At the MS2 level, Cd$_2$LaZn$_3$ (space group P6/mmm) (remark: doubtful: it includes the strain energy of another functional's geometry) shows a formation energy of -0.2 eV/atom.
According to BEEF-vdW, Cd$_2$Zn$_2$S$_3$Se (space group Cmm2) has a bulk modulus of 55 GPa.
At the r2SCAN level, LuGeS (space group P4/nmm) shows a formation energy of -1.4 eV/atom.
At the PBEsol level, RbNaMg$_2$As$_2$ (space group P4mm) (remark: doubtful) shows a static dielectric constant of 15.
According to r2SCAN, Ca$_2$MnTeO$_6$ (space group Fm$\bar{3}$m) (remark: not the ground state) has a net magnetic moment of 0.5 μB/atom.
At the LDA level, Ca$_3$Al$_2$As$_4$ (space group C2/c) (-2.4% (010) biaxial strain) shows a calculated smallest direct gap of 0.885 eV.
At the GW (G₀W₀@r²SCAN) level, Ag2CdGeTe2Se2 (space group C2) (+1.5% biaxial strain in the (100) plane, other dimensions held) shows a calculated band gap of 0.5 eV.
At the LDA level, V6CN5 (space group P-3m1) shows a density of states within about 0.4 eV of the Fermi level of 0.756 states/eV per atom.
At the r²SCAN+SOC level, Sc$_2$Co$_3$Ga (space group R$\bar{3}$m) shows a density of states within about 0.2 eV of the Fermi level of 1.140 states/eV per atom.
At the LDA level, Ga$_6$P$_4$AsSb (space group P3m1) (remark: doubtful: it includes the strain energy of another functional's geometry) shows a formation energy of -0.3 eV/atom.
According to MS2, Y$_3$In (space group P4/mmm) has a volume of 30 Å³/atom.
According to HSE12s, TaWRu$_4$ (space group Cmmm) has a volume of 15 Å³/atom.
At the MACE-MPA-0 (machine-learned potential) level, Ir$_2$ZnGe (space group Fm$\bar{3}$m) shows a longitudinal speed of sound in a polycrystal of 4.325 km/s, a transverse speed of sound in a polycrystal of 1.660 km/s and an elastic Debye temperature of 232.3 K.
At the MACE-MPA-0 (machine-learned potential) level, SnBi$_2$S$_2$Te$_2$ (space group R3m) (remark: doubtful: it includes the strain energy of another functional's geometry) shows a formation energy of -0.3 eV/atom.
According to PBEsol, B$_6$As$_5$N (space group P31m) has a volume of 12 Å³/atom.
According to GFN1-xTB (tight binding), ScInGaAl$_3$P$_6$ (space group P3) has an elastic Debye temperature of 340.1 K.
At the BLYP level, YCu$_4$Zn$_2$ (space group I4/mmm) (+0.75% (001) biaxial strain) shows a calculated band gap of 0.0 eV.
At the HSE06 level, GeSi$_2$C$_2$Sn (space group P3m1) (under +5.4% shear between [1$\bar{1}$00] and [11$\bar{2}$0]) shows a density of states within about 0.2 eV of the Fermi level of 0.095 states/eV per atom.
At the HSE06 level, MgZnSi$_2$P$_4$ (space group I$\bar{4}$) shows a calculated band gap of 2.0 eV.
According to HSE06, Pb$_4$MgSe$_4$Te (space group Imm2) (at the lattice parameters of Hg$_4$MgSe$_4$Te) (remark: doubtful) has a calculated smallest direct gap of 0.259 eV.
At the PBEsol level, Sc3Ru2Ni (space group Cmmm) shows a bulk modulus of 145 GPa.
According to PBEsol, V$_4$ReMo$_3$ (space group Fmmm) has a bulk modulus of 258 GPa.
At the r2SCAN level, RbBiSTe (space group R3m) (remark: doubtful) shows a hole mass (harmonic mean over directions) of 0.922 m_e.
According to r2SCAN, NaLiHgSiSe4 (space group I-4) has a volume of 26 Å³/atom.